Simulation summary

hexagonal Al1 In1 O3(10-12) surface (P63/mmc), terminated by half a layer of O, with AlO beneath, from the bulk band edges
functional: HSE
electron affinity: 4.87 eV

monoclinic Ce1 S6 Y3(30-1) surface (P21/m), S-terminated, with 2 S beneath, from the bulk band edges
functional: r²SCAN
electron affinity: 4.90 eV

AgBiW2O8 (I-4), (112) surface, ending in O over 2 O, from the bulk band edges
functional: r²SCAN
electron affinity: 4.22 eV

rhombohedral Br9 Cs3 Y2(11-20) surface (R-3c), terminated by 2 Br, with 2 Cs beneath, from the bulk band edges
functional: HSE
electron affinity: 1.65 eV

monoclinic Ag1 B1 S2(11-1) surface (C2/c), S-terminated, with B beneath, from the bulk band edges
functional: HSE
electron affinity: 3.63 eV

rhombohedral Cu3 S3 Te1 V1(0001) surface (R3m), terminated by 3 Cu, with 3 S beneath, from the bulk band edges
functional: r²SCAN
electron affinity: 4.74 eV

monoclinic C12H16CuN4O4(011) surface (P21/c), H-terminated, with 4 H (out of CH4), C (out of CH4) and C2H beneath, from the bulk band edges
functional: HSE
electron affinity: 1.46 eV

orthorhombic Cu1 Rh1 S4 Sn1(011) surface (Imma), Sn-terminated, with Cu beneath, from the bulk band edges
functional: HSE
electron affinity: 3.34 eV

monoclinic C5H10CuO6(100) surface (P21), terminated by H (out of CuH2), with O (out of CO), H (out of HO), O (out of HO), HO, C (out of CO), O, H, CuH (out of CuH2) and H beneath, from the bulk band edges
functional: HSE
electron affinity: 3.02 eV

BiAlS3 (P21/c), (001) surface, ending in S over Al, from the bulk band edges
functional: HSE
electron affinity: 3.58 eV

orthorhombic Al1 Cu1 Hg2 Te4(010) surface (Pmn21), Hg2Te2-terminated, with CuAlTe2 beneath, from the bulk band edges
functional: HSE
electron affinity: 4.20 eV

inverse spinel Zn2SnO4(101) surface (Imma), terminated by half a layer of Zn, with Zn and 4 O beneath, from the bulk band edges
functional: r²SCAN
electron affinity: 3.60 eV
experimental value: Zn2SnO4 (Fd-3m): electron affinity = 4.33 eV